First-principles data

formula & space group & method & Cu-site V$_{zz}$ [×10²¹ V/m²] & asymmetry parameter η of the Cu EFG tensor & absolute value of the nuclear quadrupole coupling constant of copper [MHz] & highest zero-field quadrupole resonance frequency of the Cu nuclei [MHz] & Ag-site V$_{zz}$ [×10²¹ V/m²] & asymmetry parameter η of the Ag EFG tensor \\
\hline
Y3Mg3PtCuAg & P-6 & r²SCAN & 0.66 & 0.00 & 3.52 & 1.76 & 5.74 & 0.00 \\